DFT results

Formula, Symmetry, Case, Functional, Remark, Result, measured
ordered GeSe0.8Te0.2, C2/m, -, optB88-vdW, doubtful: it includes the strain energy of another functional's geometry, formation energy from the elements -0.20 eV atom⁻¹, -
ZrRu3C, Pm-3m, under 2 GPa pressure, DFT (PBE), without LO-TO splitting, highest-frequency Γ mode without LO–TO splitting 538 cm^-1, -
CrTiZrN3, Imm2, -, DFT (PBE), -, average volume per atom 10.3 Å³/atom, -
FeCo, R-3m, -, DFT (PBEsol), -, electronic density of states near the Fermi level (within about 0.2 eV) 1.356 states/eV per atom; mean Fermi speed 2.676 10⁵ m/s; spin polarization ratio near the Fermi energy -19.28 %; highest spin magnetic moment among all atomic sites 2.237 Bohr magnetons; Drude plasma energy ħω_p averaged over directions 6.029 eV; Drude ħω_p (ab-plane component) 6.178 eV, FeCo (Pm-3m): ordered moment 2.9 μB (for Fe)
cubic CsPbF3, Pm-3m, +0.5% axial strain in the [001] direction, CHGNet 0.3.0+D3(BJ) (machine-learned potential), -, E_strain 0.139 meV/atom; uniaxial stress σ (positive in tension) 0.352 GPa, -
CaCl2, -, "sheet, in-plane uniaxial ε = -3%, ⊥ shortest lattice translation", DFT (PBEsol), -, E_strain 3.293 meV/atom; 2D uniaxial stress σ (positive in tension) -0.736 N/m, -
cryolite-type Na3ScF6, -, +1% (001) biaxial strain, DFT (PBEsol), -, E_strain 0.422 meV/atom; mean biaxial stress (tension positive) 0.914 GPa, -
ZrGe2Si3N8, C2, -, rSCAN, -, calculated energy band gap 2.38 eV, -
PtSe2, -, "sheet, in-plane uniaxial ε = +4%, ⊥ shortest lattice translation, other dimensions kept constant", DFT (PBEsol), -, ionization potential 5.62 eV, -
LiMg2, P-6m2, -, WC, doubtful: it includes the strain energy of another functional's geometry, energy difference ΔE with respect to the P-3m1 phase -8.86 meV/atom, -
ilmenite NaSbO3, R-3, +2.4% biaxial strain in the (0001) plane, DFT (PBE), without LO-TO splitting, highest-frequency Γ mode without LO–TO splitting 602 cm^-1, -
WMoSe4, -, "sheet, on the lattice of WMoS4", DFT (PBEsol), -, calculated minimum direct energy gap 1.412 eV, -